copper cadmium indium selenide Cu2CdIn2Se5 (Cm), (010)-oriented surface, 6.2 Å thick film; DFT-PBEsol; ionization potential (IP) 4.6 eV
rubidium calcium bromide Rb2CaBr4 (C2/m), (001)-oriented surface, 8.1 Å thick film; DFT-PBEsol; ionization potential (IP) 5.5 eV